{"compound": "Ta2Ni7Ga3", "space_group": "No. 164", "method": "DFT (r2SCAN)", "theoretical density [g/cc]": 10.93, "energy above the convex hull of competing phases [meV atom⁻¹]": 78, "cohesive energy (E_coh) [eV per atom]": 5.05, "electronic DOS g(E_F) [per eV per atom]": 0.48}
{"compound": "BaLu2Se4", "space_group": "No. 10", "method": "HSEsol", "calculated band gap [eV]": 1.77}
{"compound": "Sr2ScTaN4", "space_group": "No. 10", "method": "hybrid DFT (HSE06)", "formation energy [eV per atom]": -1.23}
{"compound": "filled skutterudite SmFe4P12", "method": "DFT (r2SCAN)", "K_0 [GPa]": 166}